Relaxed structures from a DFT study of the aqueous cleavage of the Si-O bond of Si(OSiH3)(OH)F-OSiH3 (a cluster model of SiO2) by H2F3⁻; 3 further explicit waters

They can include metastable forms and fragments. Learned potentials proposed many of the starting structures.

The reactants' complex (4 F, 15 H, 6 O and 3 Si atoms, charge -1, singlet), relaxed in B3LYP-D4 in a continuum of water:
28
pbc="F F F"
O -0.99 -0.298 1.402
Si -1.036 1.315 1.474
F -1.164 1.782 3.007
O -2.355 1.848 0.723
Si -3.254 2.078 -0.643
O 0.31 1.996 0.912
Si 1.19 2.659 -0.319
F 1.161 -4.002 1.186
F 2.751 -0.296 0.133
F 1.698 -3.91 -1.033
O 1.213 -1.475 2.065
O 1.603 -1.377 -1.646
O -1.003 -0.74 -1.358
H 0.637 -1.146 -1.585
H -2.362 2.477 -1.757
H -4.229 3.154 -0.359
H -3.965 0.824 -0.982
H 1.156 1.776 -1.504
H 0.594 3.972 -0.668
H 2.576 2.851 0.158
H 1.424 -3.97 0.097
H 1.651 -2.355 -1.46
H 1.192 -2.42 1.776
H 1.852 -1.042 1.458
H -0.142 -0.788 1.684
H 2.239 -0.765 -0.673
H -1.115 -0.758 -0.383
H -1.633 -1.39 -1.702

The products' complex (4 F, 15 H, 6 O and 3 Si atoms, charge -1, singlet), relaxed in B3LYP-D4 in a continuum of water:
28
pbc="F F F"
O 2.189 -0.397 -1.217
Si 2.339 -0.503 0.449
F 2.789 1.154 0.533
O 1.048 -0.237 1.474
Si 0.562 1.091 2.336
O -1.519 0.832 -1.448
Si -0.894 2.359 -1.588
F 1.951 -2.142 0.348
F 3.78 -0.891 1.132
F -0.93 -3.248 -1.153
O -2.765 -0.073 0.68
O -1.074 -2.084 1.351
O -0.12 -1.315 -2.295
H 0.775 -1.066 -1.946
H 1.638 1.569 3.235
H 0.129 2.189 1.443
H -0.594 0.651 3.153
H -1.147 2.826 -2.972
H 0.57 2.35 -1.35
H -1.547 3.273 -0.618
H -0.565 -2.403 -1.66
H -2.185 -0.82 0.992
H -2.825 0.538 1.43
H -1.017 -2.582 0.509
H -1.985 0.545 -0.604
H -0.242 -1.565 1.388
H 2.332 0.495 -1.569
H -0.693 -0.546 -2.032

An intermediate (4 F, 15 H, 6 O and 3 Si atoms, charge -1, singlet), relaxed in B3LYP-D4 in a continuum of water:
28
pbc="F F F"
O -1.726 0.231 -0.585
Si -0.995 -0.843 0.48
F 0.056 -1.379 -0.814
O -1.561 -2.389 0.683
Si -1.205 -3.853 0.02
O 0.361 -0.381 1.359
Si 0.486 0.012 2.968
F -0.152 2.483 -3.072
F -2.022 -0.264 1.712
F 1.45 3.138 0.454
O 2.299 0.972 -0.046
O 1.47 0.291 -2.512
O -0.912 2.841 -0.818
H -0.1 2.989 -0.279
H -1.503 -3.882 -1.433
H 0.218 -4.215 0.237
H -2.061 -4.853 0.703
H -0.103 -1.045 3.821
H 1.939 0.112 3.245
H -0.146 1.318 3.266
H 1.852 2.183 0.229
H 1.68 0.371 0.436
H 2.106 0.788 -1.008
H 0.883 1.024 -2.791
H -0.485 2.663 -2.108
H 0.88 -0.358 -2.078
H -1.46 0.097 -1.507
H -1.249 1.948 -0.562

An intermediate (4 F, 15 H, 6 O and 3 Si atoms, charge -1, singlet), relaxed in B3LYP-D4 in a continuum of water:
28
pbc="F F F"
O 0.883 0.922 0.315
Si -0.664 0.986 0.851
F -1.1 -0.012 2.064
O -1.829 1.817 0.036
Si -2.443 3.348 -0.017
O -1.149 -0.466 -0.308
Si -2.113 -0.334 -1.689
F 3.613 -2.216 1.382
F -0.34 2.227 1.932
F 2.215 -2.827 -0.362
O -0.296 -2.748 0.31
O 1.703 -0.607 -1.728
O 2.97 0.403 2.116
H 1.947 -1.455 -1.284
H -1.366 4.33 -0.288
H -3.114 3.685 1.26
H -3.429 3.373 -1.121
H -2.022 -1.666 -2.328
H -3.515 -0.049 -1.327
H -1.565 0.699 -2.589
H 2.987 -2.501 0.596
H 2.538 -0.246 -2.062
H -0.366 -2.884 1.268
H 0.674 -2.818 0.095
H 1.121 0.337 -0.455
H -0.784 -1.412 -0.048
H 3.207 -0.516 1.88
H 2.24 0.629 1.501
